Calculated properties

Pt(111)/w-AlN(0001)/Pt(111) capacitor in short circuit, 8 cation planes thick, fcc Pt strained to fit the film, single domain, with 1/3 O added for each outermost cation at its top interface, polarized away from the top interface by PBEsol with a finer k-mesh on r2SCAN+rVV10 geometries (remark: not checked against measurements; an electrode reconstructed; an interface reacted; an electrode reconstructed in the reference capacitor; includes any change in the interface's reconstruction) => energy of the oxidized interface relative to the stoichiometric one (uncorrected, referenced to O2 at 0 K) -2.28 eV per O added
a shorted capacitor of polar (Pca21) ZrO2 (001) between Ti-ended TiN(111) electrodes, 8 cation planes thick, rock-salt TiN strained to fit the film, abrupt single-domain model, polarization counted from cubic fluorite, with 1/2 O added for each outermost cation at its top interface, polarized away from the top interface by LDA on r2SCAN+rVV10 geometries (remark: not checked against measurements; includes any change in the interface's reconstruction) => energy of the oxidized interface relative to the stoichiometric one (uncorrected, referenced to O2 at 0 K) -5.86 eV per O added
ferroelectric Pca2_1 HfO2(001) film sandwiched between Ti-terminated TiN(111) electrodes under short-circuit conditions, 8 cation planes thick, rock-salt TiN strained to fit the film, abrupt single-domain model, polarization counted from cubic fluorite, with 1 O added for each outermost cation at its top interface, polarized away from the top interface by PBEsol on r2SCAN+rVV10 geometries (remark: not checked against measurements; includes any change in the interface's reconstruction) => energy of the oxidized interface relative to the stoichiometric one (uncorrected, referenced to O2 at 0 K) -4.81 eV per O added